hybrid DFT (HSE06) predicts that Au2Ni2Y3 in P-1 has a density of states N(E) averaged over approximately EF ± 0.4 eV of 0.477 states/eV per atom.